CoNi3Si8 (Pmmm), ε_[001] = +3.6%, uniaxial by GFN1-xTB (tight binding) => average volume per atom 14.7 Å3/atom
Ti3CoSi8 (Pm-3m), constrained to the CoNi3Si8 lattice by PBE => computed band gap E_g 0.00 eV
CsCl-type RuSi by PET-MAD-S 1.6 (machine-learned potential) (remark: without LO-TO splitting) => maximum zone-center phonon frequency (no LO-TO splitting) 246 cm-1
MnPbF6 (P4/mmm), constrained to the HgPbF6 lattice by LDA+U => N(E) within ~0.2 eV of E_F 0.301 states/eV per atom, spin polarization near the Fermi level 34.91 %, largest local magnetic moment (spin contribution) 3.741 μB
MgZnO2 (Cmmm) by vdW-DF-cx+U => computed band gap E_g 2.42 eV [observed: Mg0.5Zn0.5O (alloy): band gap = 4.5 eV (film, metastable solid solution)]
Ta2NbC3 (P-6) by revPBE => heat of formation -0.16 eV per atom
MgTeO4 (Cmcm) by mBJ (remark: doubtful) => direction-averaged hole mass m_h (harmonic mean) 3.382 m₀
SnSi3O8 (C2) by PBE (remark: doubtful: it includes the strain energy of another functional's geometry) => heat of formation -2.34 eV per atom
GaSb (I-4m2), -0.75% uniaxial strain along [110] by PBEsol => average lateral strain 0.146 %
Zn2SSe (Pmn21) by PET-OMAD-S (machine-learned potential) => average volume per atom 20.7 Å3/atom
TiCd (R-3m) by SCAN (remark: doubtful: it includes the strain energy of another functional's geometry) => heat of formation 0.05 eV per atom
beta-Si3N4, under biaxial strain of +1% in the (0001) plane by PBEsol+D3(BJ) => computed band gap E_g 4.23 eV [observed: unstrained Si3N4 (amorphous): band gap = 5.0 eV (298 K)]